Simulation summary

Q: What does HSE06 ΔSCF on r2SCAN+rVV10 geometries give for a C atom (bonded to 3 F and C) of intact adsorbed CF3COOH on HfO<sub>2</sub>(-111) (monoclinic, hydroxylated, 2.3 terminal OH nm⁻² + 2.3 bridging OH nm⁻²) (adsorbate coverage of 0.76 per nm²) (remark: its lab check passed, but had no case like this; at best metastable, as a reacted form is lower; a bond of the surface opens)?
A: The C 1s core-level binding energy (CLBE, from the surface's pre-adsorption vacuum level, aligned to one measured peak) is 297.08 eV.

Task: estimate the RPBE ΔSCF on r2SCAN+rVV10 geometries result for a C atom (bonded to H and 2 C, and to 3 Mo of the surface) of intact adsorbed CoCp2 on bare Mo(110) slab (adsorbate coverage of 0.89 per nm²) (remark: its lab check passed, but had no case like this; partly dissociated, with a bond stretched by over 18%).
Answer: binding energy of the C 1s photoemission line (zero at the Fermi level, calibrated using one measured line) 284.44 eV

Task: estimate the HSE06 ΔSCF on r2SCAN+rVV10 geometries result for a C atom (bonded to H, C and N; one of 2 alike) of intact adsorbed imidazole on dried amorphous SiO2, with strained, exposed Si and 1.4 free OH per nm² (coverage 0.69 per nm²) (remark: its lab check passed, but had no case like this; one small patch, and a learned potential made the glass; the surface is metastable, as it has a lower form).
Answer: C 1s core-level binding energy (CLBE, from the surface's pre-adsorption vacuum level, aligned to one measured peak) 292.73 eV

Q: What does PBEsol ΔSCF on r2SCAN+rVV10 geometries give for a C atom (in C2H5S; bonded to 2 H, C and S) of the adsorbed product of the step OH* + EtSH → SEt* + H2O on hydroxylated α-Al2O3(0001), with 15.3 bridging OH per nm² (coverage 0.73 per nm²) (remark: its lab check passed, but had no case like this; the product may have lower forms)?
A: The C 1s core-level binding energy (CLBE, from the surface's pre-adsorption vacuum level, aligned to one measured peak) is 289.22 eV.